| compound | space group | case | functional | remark | ΔE_sub [eV] |
|---|---|---|---|---|---|
| NbMoSe2Te2 | P-6m2 | Ta substituting for Nb, 1 in 4 | DFT-PBE | doubtful: it includes the strain energy of another functional's geometry | 0.07 |
| strontium digallide | P6/mmm | potassium dopant on a strontium site, 1 in every 8 substituted | DFT-PBEsol | - | 1.54 |
| MgCaF4 | Cmmm | lithium dopant on a magnesium site, 1 in every 4 substituted | PET-OMat-S (machine-learned potential) | - | 5.03 |
| NiCo3Si4 | R3 | gold dopant on a nickel site, 1 in every 4 substituted | MACE-MPA-0 (machine-learned potential) | - | 2.81 |
| TiZrN2 | Pm | molybdenum dopant on a titanium site (site 1 of 3), 1 in every 6 substituted | DFT-r2SCAN | doubtful: it includes the strain energy of another functional's geometry | 2.94 |
| SnSi3Ge4 | R3m | Al substituting for Sn, 1 in 4 | DFT-PBE | - | -0.43 |
| Ru2Th | I41/amd | iron dopant on a ruthenium site, +1% biaxial strain in the (001) plane, 1/16 doping | DFT-PBEsol | - | 0.12 |
| AlAg | R-3m | gold dopant on a silver site, 1 in every 16 substituted | DFT-PBEsol | - | -0.53 |
| SnPbSeTe | R3m | bismuth dopant on a tin site, 1 in every 7 substituted | DFT-PBE | doubtful: the cells may differ in a second way, such as a distortion that only some of them made, so their differences needn't come from the stated change | 0.44 |
| Zn2Mg3O5 | R-3m | antimony dopant on a magnesium site (site 2 of 2), 1 in every 12 substituted | MACE-MPA-0 (machine-learned potential) | - | 6.82 |
| Al3Ga2Sb5 | Cm | germanium dopant on an antimony site (site 1 of 5), 1 in every 15 substituted | PET-OMat-S (machine-learned potential) | - | 0.46 |
| Ba3P | P-31m | Sr substituting for Ba, 1 in 18 | MACE-MPA-0 (machine-learned potential) | - | 0.01 |
| GeSi2N4 | Pm | tin dopant on a silicon site (site 4 of 4), 1 in every 8 substituted | DFT-PBE | doubtful | 3.87 |
| GeSi2C2Sn | P3m1 | phosphorus dopant on a silicon site (next to 4 C), 1 in every 8 substituted | DFT (LDA) | doubtful: it includes the strain energy of another functional's geometry | 1.63 |
| tungsten digermanide | Immm | hafnium dopant on a tungsten site, +0.8% biaxial strain in the (100) plane, 1/9 doping | SevenNet-0 (machine-learned potential) | - | -1.03 |
| SnNi4Zr | F-43m | gallium dopant on a tin site, 1 in every 4 substituted | DFT-PBEsol | - | -0.19 |